Within HSE, neutral Ga_P (site 7 of 7) in triclinic Ga6Al2P7Sb [No. 1] (pure-element reservoirs, 32-atom supercell) (remark: doubtful: it includes the strain energy of another functional's geometry) is found to have an E_f of 3.00 eV. Within GGA-PBEsol, a (0 0 1) slab of orthorhombic EuNiSi2 [No. 63] (6.0 Å slab) (remark: not the ground state) is found to have a mean NN distance of 2.482 Å, a slab thickness between the outermost nuclei of 4.207 Å and a shortest interatomic distance of 2.266 Å. Within GGA-PBEsol, neutral V_Ni (site 1 of 5) in orthorhombic FeNi5 [No. 38] (periodic cell with 36 atoms) is found to have a N(E) within ~0.4 eV of EF of 1.156 states/eV per atom, a spin polarisation of the electronic states near the Fermi level of -58.47 %, a net spin magnetic moment per cell of 34.34 μB and a max. atomic spin moment ms of 2.717 μB. Au3Al2 [R-3m] was studied in r²SCAN, where its volume per atom equals 17.0 A^3/atom. Within HSE, a (0 1 0) slab of monoclinic CaLaAgTe3 [No. 11] (10.8 Å slab) is found to have a calculated direct gap Eg,dir of 1.408 eV. Within HSE, neutral Ir_Al in trigonal Hf3IrAu2Al3 [No. 157] (periodic cell with 27 atoms) is found to have a N(E) within ~0.4 eV of EF of 0.453 states/eV per atom. Within HISS, a neutral Al vacancy (next to 6 Al, 3 Nb and 3 Zr) in Zr3NbAl2C2 [P3m1] (32-atom cell) is found to have a N(E) within ~0.4 eV of EF of 0.335 states/eV per atom. P_Te in rhombohedral La2TeH4 [No. 166] (with 25% phosphorus) was studied in ωB97X (remark: doubtful: the cells may be in different spin or electronic states, so their differences needn't come from the stated change), where its calculated largest energy gap near the Fermi level equals 2.468 eV and its calculated E_gap (HOMO-LUMO) equals 0.000 eV. A (1 0 0) slab of orthorhombic Mn3Ga2Al [No. 65] (7.6 Å slab) was studied in GAM, where its magnetization M equals 1.75 μ_B/atom. Within PBEsol+D3(BJ), neutral V_Ga (site 3 of 4) in triclinic Ga4AlP2As3 [No. 1] (periodic cell with 30 atoms) (remark: doubtful: the moment doesn't fit the electron count, so bands are partly filled on this k-mesh) is found to have a calculated largest energy gap near the Fermi level of 1.056 eV and a calculated E_gap (HOMO-LUMO) of 0.000 eV. A (11-20) slab of rhombohedral ZnHfN2 [No. 166] (13.2 Å slab) was studied in HSE, where its EA equals 2.37 eV. A neutral Al interstitial in CsH4AlO2F4 [C2/c] (24-atom cell) was studied in r²SCAN+D3(BJ)-ATM (remark: doubtful: differences from other cells or methods may come from unequal k-meshes, smearings or other settings), where its max. atomic spin moment ms equals 0.071 μB. A (1 0 0) slab of monoclinic Mg4NiO5 [No. 12] (8.6 Å slab) was studied in HSE, where its calculated electronic band gap equals 0.33 eV. Si_P in tetragonal Al4PAs3 [No. 115] (1/4 substitution) was studied in HSE (remark: doubtful), where its net spin magnetic moment per cell equals 1 μB. Within LDA, a sheet of InS [R-3m] (4 layers) is found to have a reciprocal of the direction-averaged inverse hole effective mass of 5.095 m_e. monoclinic Pd4AuSn [No. 12] was studied in GGA-PBEsol, where its bulk modulus B equals 181 GPa. Within GGA-PBEsol, Cu_Pt (site 2 of 4) in tetragonal Zr2Pt9Sn [No. 123] (1/18 substitution) is found to have a N(E) within ~0.4 eV of EF of 0.294 states/eV per atom. Sc_Sb (site 1 of 3) in trigonal SbTe [No. 164] (1/18 substitution) was studied in MS-B86bl (remark: doubtful: it includes the strain energy of another functional's geometry), where its ΔE_sub equals -2.76 eV. Within SevenNet-l3i5 (machine-learned potential), orthorhombic WRh3 [No. 59] (remark: without LO-TO splitting) is found to have a highest Γ-point phonon frequency of 217 cm⁻¹. DyCu4Al8 [C2/m] was studied in HSE, where its N(E) within ~0.4 eV of EF equals 0.207 states/eV per atom, its spin polarisation of the electronic states near the Fermi level equals 2.47 % and its max. atomic spin moment ms equals 5.083 μB. Within TM, monoclinic Na2MoCl4F2 [No. 12] is found to have a N(E) within ~0.4 eV of EF of 0.258 states/eV per atom, a spin polarisation of the electronic states near the Fermi level of 99.45 % and a max. atomic spin moment ms of 1.645 μB. Within r²SCAN, orthorhombic BaZnSe2 [No. 62] (remark: doubtful) is found to have a reciprocal of the direction-averaged inverse hole effective mass of 0.848 m_e. A (0 1 0) slab of orthorhombic Ta5Mo [No. 65] (6.9 Å slab) was studied in LDA (remark: doubtful: it includes the strain energy of another functional's geometry), where its surface energy per unit area equals 2.79 J/m2. A (1 0 1) slab of tetragonal V8W [No. 139] (8.5 Å slab) was studied in r²SCAN, where its N(E) within ~0.2 eV of EF equals 1.315 states/eV per atom.